(10-10) Hf6GaP2 surface (No. 189), film 12.3 angstroms in thickness / HISS / D(E) averaged from about 0.2 eV below to about 0.2 eV above EF 0.473 states/eV per atom
(101) Al8Si surface (No. 139), film 3.6 angstroms in thickness / r2SCAN+rVV10 / γ_surf 1.3 J m-2
(0001) HfPd3 surface (No. 166), film 18.3 angstroms in thickness / r2SCAN+D3(BJ) / D(E) averaged from about 0.2 eV below to about 0.2 eV above EF 0.134 states/eV per atom
Ge7Si3 (No. 119), In at the Ge position (In_Ge) (site 3 of 4), 1/21 substitution / PET-MAD-S 1.6 (machine-learned potential) / substitution energy E_sub 0.4 eV
BaPdP (I41md), (100) surface, 10.9 Å film / MACE-MPA-0 (machine-learned potential) / γ_surf 0.8 J m-2
(101) Ca4SnP surface (No. 123), film 12.3 angstroms in thickness / GGA-PBEsol / γ_surf 0.5 J m-2
CuAg3Hg2Si2Se4Te4 (C2) / GGA-PBEsol / optical absorption threshold at 10 per micron 1.340 eV / optical reflectance for 589 nm light 34.79 % / real part of the complex refractive index at 589 nm 3.252 / optical extinction coefficient at a wavelength of 589 nm 1.367 / real part of the complex refractive index at 193 nm 1.688 / optical extinction coefficient at a wavelength of 193 nm 2.020
CoCuSn4 (P4/mmm), (101) surface, 3.6 Å film / r²SCAN (remark: doubtful: the cells may be in different spin or electronic states, so their differences needn't come from the stated change) / γ_surf 0.6 J m-2